Crystal	System	Method	Remark	Result
In-doped wurtzite Ga0.75Sc0.25N with In on 4.17% of cation sites	stress-free, one quasi-random Ga34Sc12In2N48 cell, single domain	hybrid DFT (HSE06)	the same calculation in r2SCAN+rVV10 missed its lab check	piezoelectric charge constant d33 8.4 pm/V; piezoelectric charge constant d31 -3.4 pm/V; piezoelectric charge constant d15 -3.2 pm/V; d33,f piezo coefficient of a clamped thin film (c-axis direction) 5.42 pm/V
MoO2Cl2 adsorbed on Si-terminated tetragonal MoSi2(112) precovered with 12.1 O per nm²	1.24 nm² cell	RPBE//rev-vdW-DF2	the same calculation in rev-vdW-DF2 missed its lab check on clean surfaces; the surface itself rearranges; an adsorbed state may be short-lived; it may split as it lands; the layer has a lower arrangement that the search missed; may include a further rebuilding of the surface; it binds differently on the clean surface	adsorption energy difference from the bare surface (positive if weaker) 1.00 eV